First-principles data

Hf$_{0.5}$Zr$_{0.5}$O$_{2}$:Ge (Pca2₁, Ge on 6.25% of cation sites), (001) film at -3% biaxial strain, one quasi-random Hf15Zr15Ge2O64 cell by HSE06 on r²SCAN+rVV10 geometries (remark: not checked against measurements) -> calculated band gap (counting any defect levels) 5.37 eV
clean Al(111), O atom (in CO; bonded to C) of the adsorbed product of the step Mo(CO)6 → Mo(CO)5* + CO*, coverage 0.91 per nm² by r²SCAN+rVV10 (remark: the product may have lower forms) -> bond length O-C 1.14 Å, height above the adsorbate-free surface's top heavy atom 3.2 Å
IrF adsorbed on Ir(211) precovered with 7.3 CO per nm², 1.09 nm² cell by rev-vdW-DF2 (remark: the layer rearranges into a higher form than its reference, and a lower one may exist; the layer has a lower arrangement that the search missed) -> net Bader charge on the adsorbate -0.15 e, work function change on adsorption 0.16 eV, highest harmonic wavenumber of the adsorbate 598 cm-1
H–O bond scission of OH* to H* + O* over Mo(110) by RPBE//rev-vdW-DF2 (remark: not checked against measurements) -> reaction energy (each species adsorbed separately) -1.11 eV